With PET-OMat-S (machine-learned potential), we obtain for RbTaBr3 in #194 a heat of formation of -1.0 eV per atom.